When In₃Al₂P₂As₃(11-20) (R3m, No. 160) (8.3 Å film) is calculated with DFT (PBEsol), the surface energy per unit area is 0.66 J/m2. Measurements on bulk ZnS (4H, P63mc) find a band gap of 3.85 eV. We ran PBE0 on 4H-zinc monosulfide(11-20) (P6₃mc, No. 186) (3.8 Å film) and found that its calculated smallest direct gap is 4.878 eV. We ran DFT (PBE) on Hf3AlC (Cmcm) (remark: doubtful: it includes the strain energy of another functional's geometry) and found that its heat of formation is -0.63 eV atom⁻¹. When the (100) facet of silver metagermanate (Ag₂GeO₃) (Pmmn, No. 59) (9.1 Å film) is calculated with DFT (PBEsol), the surface energy per unit area is 0.63 J/m2. When the (001) facet of sodium cadmium tin sulfide (Na₂CdSnS₄) (I-42m, No. 121) (13.1 Å film) is calculated with DFT (PBEsol), the electron affinity χ is 5.48 eV. We ran DFT-LDA on NiAs-type TiAs (P63/mmc) and found that its mean density of states in a window of roughly ±0.4 eV centred on E_F is 0.746 states/eV per atom. When a neutral Si vacancy in Si2N2O (Cmc21) (30-atom cell) is calculated with DFT (PBEsol), the total magnetization of the cell is 4.001 μ_B. When a substitutional C impurity at the F site (C_F) in vanadium difluoride (VF₂) (P4₂/mnm, No. 136) (under +0.5% of biaxial strain in the (001) plane, 1 in 16) is calculated with PW91, the total magnetization of the cell is 21 μ_B and the largest single-site spin moment (m_max) is 2.674 μ_B.